Formula & System & Method & Remark & Result \\
\hline
diamond cubic silicon & nitrogen interstitial next to a nitrogen interstitial, charge 0, C2h symmetry, local vibrational mode: the 3rd highest of 8, shared by the defect's N and N & RPBE at r²SCAN's lattice & - & ω$_{harm}$ (64-site cell, 1 k-point) 749 cm^-1 \\
a-SiO$_2$ terminated by OH at an areal density of 4.1 nm⁻² & band of the bend of OH bonded to Si (mixed with the motion of the slab's own bonds; Si-O stretch of OH bonded to Si; one mode per cell) at the reacting site after the step O-H* + SiH2I2 → O-SiH2I* + HI, 1.5 nm² cell & r²SCAN+rVV10 & such values missed their lab check in r2SCAN+rVV10; one small patch, and a learned potential made the glass; the product may have lower forms & harmonic vibrational wavenumber ν̃ 956 cm^-1 \\